Computed values

r2SCAN molecular dynamics predicts that the recoil ejection of Cl from the surface of aminated monoclinic HfO2(001), with 3.8 bridging NH2 and 3.8 bridging OH per nm², then modified (added HCl: 1.9 per nm²) (kick along the outward normal to the Cl atom, which has 2 Cl-Hf bonds to the surface and lies 0.96 Å below the highest atom, 1.06 nm² cell at 0 K) (remark: not checked against measurements; it probably comes clear as an ion, and the cost of making it neutral is counted) has a threshold recoil energy Eth of 6.97 eV and an Eth(recoil)/E_removal(frozen atoms) of 1.26.
r2SCAN-D4/SMD//B3LYP-D4 predicts that the aqueous cleavage of the Si-O bond of Si(OSiH3)F2-OSiH3 (a cluster model of SiO2) by H3PO4 (no further explicit waters, etchant at 1 mol/L, associative path) (remark: this method missed its lab check) has a Gibbs free energy of the reactant complex relative to the separated reactants at 25 °C of 24.7 kJ/mol, a relative Gibbs energy of TS1 (Si-O formation, 25 °C, separated reactants taken as zero) of 42.9 kJ/mol, a ΔG(separated reactants → intermediate adduct) at 25 °C of 33.7 kJ/mol, a Gibbs free energy of TS2 (Si–O bond cleavage with H transfer) relative to the separated reactants at 25 °C of 55.0 kJ/mol and a relative free energy of the product complex (PC) at 25 °C, with the sum of the isolated reactants set to zero of 37.6 kJ/mol.
TASK predicts that a near-interface V_O–N complex for a-Al2O3 on ZnO(11-20) (within non-crystalline Al2O3, 0.5 Å from interface no. 1) (remark: one site in one model; the glass itself may hold the carrier; includes a wider rearrangement of the stack; the same calculation in HSE06 missed its lab check) has a (+3/+2) charge transition level above the VBM of ZnO of 0.09 eV, a (+2/+1) charge transition level above the VBM of ZnO of 0.15 eV and a (+1/0) charge transition level above the VBM of ZnO of 0.83 eV.
ωB97M-V//ωB97X-D3(BJ) predicts that the gas-phase formation of TaH2F3 and SiH3F from TaHF4 and SiH4 via ligand exchange (remark: not checked against measurements) has a 298 K reaction enthalpy of 61.9 kJ/mol, a ΔG of reaction at 100 °C and 1 bar of 56.7 kJ/mol, a ΔG of reaction at 200 °C and 1 bar of 55.5 kJ/mol, a ΔG of reaction at 300 °C and 1 bar of 54.2 kJ/mol and a ΔG of reaction at 400 °C and 1 bar of 53.0 kJ/mol.
DFT (r2SCAN) gives the Fe_i defect in hexagonal AlTi2C in #194 (remark: not checked against measurements) a solution energy of Fe relative to bulk Fe of 1.40 eV.
dielectric-dependent r2SCAN hybrid on r2SCAN geometries gives S on Si's site at the perfect screw dislocation in cubic Si in #227 (Burgers vector 1/2⟨110⟩, line along ⟨110⟩, core structure: glide set, reconstructed with a double period, one defect per 15.4 Å of line) (remark: the same calculation in r2SCAN missed its lab check; the clean core has a lower form, which was corrected for) an Eb to the dislocation (Eb > 0 attractive), EF at midgap, q_core = 0, q_bulk = +1 of 1.40 eV.
rev-vdW-DF2 gives the band of the O-H stretch of hydrogen-bonded OH bonded to Si (one mode per cell) at the reacting site after the step O-HfI3* + H2S → O-HfI2(SH)* + HI (earlier: HfI4 binds at O-H and loses I as HI) on α-cristobalite SiO2(101) with a single-silanol density of 4.9 nm⁻² (1.6 nm² per periodic cell) (remark: such values missed their lab check in r2SCAN+rVV10; the product may have lower forms) a harmonic vibrational frequency of 3277 cm-1.
r2SCAN+rVV10 gives a single molybdenum adatom on Ta(110) whose surface layer is a quarter Ge (remark: probably depends on the cell's size; the clean slab's structure differs between functionals; the added element's arrangement is assumed) a dTS(ad–Ta), shortest, lowest-barrier hop of 2.37 Å, an elevation above the unadsorbed surface's outermost atom at the activated state of the easiest hop of 1.80 Å, a net atomic charge from Bader analysis at the saddle of the easiest hop of -0.31 e and a Hirshfeld spin moment (absolute value) of the diffusing adatom at the top of the lowest hopping barrier of 1.35 Bohr magnetons.
a collision-limit estimate on r2SCAN-D4//PBE0-D3(BJ) gives the gas-phase reaction Bi(SiH3)3 → Bi(SiH3)2 + SiH3 (remark: not checked against measurements) a log10 of the upper-bound first-order rate constant (s⁻¹) in the high-pressure limit at 300 °C of -0.1 and a log10 of the upper-bound first-order rate constant (s⁻¹) in the high-pressure limit at 400 °C of 2.7.
hybrid DFT (HSE06) predicts that the (Ca_Al + V_O) complex in α-Al2O3 (most favourable atomic arrangement for each defect charge) (remark: not checked against measurements) has a relaxation volume ΔV_rel of the 0 charge state of 8.9 Å³.
PBEsol ΔSCF on r2SCAN geometries predicts that a Ta atom (bonded to 6 O at 1.81 to 2.24 Å; 3.1 Å into the amorphous Ta2O5 from the electrode's outer plane) in a stack of TiN(001)/a-Ta2O5/TiN(001) stack (remark: atoms' shifts narrowly missed their lab check; one small model of the interface; a final state screened by an electron from the metal, up to 1 eV under the poorly screened one; the oxide's binding energies are probably too high) has a Ta 4f chemical shift with respect to TaF5 vapour (solid's binding energy from the Fermi level, vapour's from the vacuum level) of -9.89 eV.
r2SCAN+rVV10 gives the etch step NF3(g) → 3 F (each on 3 Ti) + N (on 3 Ti) (NF3 breaking its N-F bond) on TiN(111) with Ti termination, clean (0.93 nm² slab cell) (remark: its electronic state is in doubt; r2SCAN+rVV10's magnetism here may be an artefact) a difference in zero-point vibrational energy between the product and the separated reactants of -0.03 eV.
rev-vdW-DF2 predicts that the band of the rock of NH2 bonded to Si (5 modes per cell) at the reacting site before the step N-H* + Hf(NMe2)4 → N-Hf(NMe2)3* + HNMe2 on β-Si3N4(0001) (NH2: 6.0 nm⁻², NH: 6.0 nm⁻²) (1.5 nm² per periodic cell) (remark: not checked against measurements) has an infrared band strength per cell for out-of-plane polarisation of 5.9 km/mol.
transition-state theory on PBEsol with r2SCAN+rVV10's prefactor gives the isolated Pt adatom on Cu(111) at an A step (square microfacet) (remark: the same calculation in r2SCAN+rVV10 missed its lab check on barriers; the adatom is metastable, as it's lower once it enters or rearranges the surface) an on-terrace surface-diffusion hopping rate per path at 25 °C of 4.5e+10 s⁻¹.
DFT (r2SCAN) gives a Zn atom (with a share of the trapped electrons; neighbours O at 2.00, 2.00 and 2.09 Å; nearest metal Zn at 2.43 Å; 2.25 Å from the defect) at interstitial H (charge -1; as a hydroxyl; nearest metals Zn at 2.2 Å, Zn at 2.4 Å, Zn at 2.4 Å, Zn at 2.4 Å and Zn at 2.8 Å) in amorphous Ga-Zn oxide (Ga:Zn = 1:5) (remark: not checked against measurements; a learned potential made the glass; it may ionize in a larger cell; metals trap two of the electrons, and in HSE06 such forms are almost never as stable as charge +1; includes a lasting rearrangement of the glass; without the cell's charged background, about 0.2 eV higher per unit of positive charge; with the core hole its sign may differ) an initial-state Zn 1s binding energy relative to the average for zinc in the defect-free film of 0.25 eV and a Zn 1s binding energy shift without final-state effects, relative to the same atom in the absence of the defect of 0.32 eV.
DD-r2SCAN gives the C_i defect in cubic C in #227 (total magnetic moment 1 μB for q = +1 and 0 μB for q = 0) (remark: the spin is unsure; may be a broken-symmetry spin state) a transition level ε(+/0) measured from the VBM of 1.05 eV and a transition level ε(+/0) measured down from the CBM of 4.54 eV.